compound, symmetry, theory, remark, mixing energy relative to TlInClBr and TlInIBr in the P4mm structure [meV per atom]
tetragonal ordered TlInI0.25Cl0.75Br, "I4mm, no. 107", DFT (LDA), doubtful: the cell and its end members may not have kept one structure, 8.202